DFT results

## Si_Hf with added H near the a-HfO2/a-InGaZnO4 interface, at a depth of 2.6 Å in amorphous HfO2 from interface 1
HISS results
remark: one site in one model; shallow levels aren't counted; includes a wider rearrangement of the stack; its depth differs with its charge
stable charge with the Fermi level at the VBM of amorphous InGaZnO4: 3 e
stable charge with the Fermi level at the CBM of amorphous InGaZnO4: 1 e

## C-for-O substitution near the interface of a-SiO2 capping a-InGaZnO4 (model 2), at a depth of 3.7 Å in amorphous InGaZnO4 from interface 1
TASK results
remark: one site in one model; shallow levels aren't counted; includes a wider rearrangement of the stack
stable charge with the Fermi level at the VBM of amorphous InGaZnO4: 6 e
stable charge with the Fermi level at the CBM of amorphous InGaZnO4: 4 e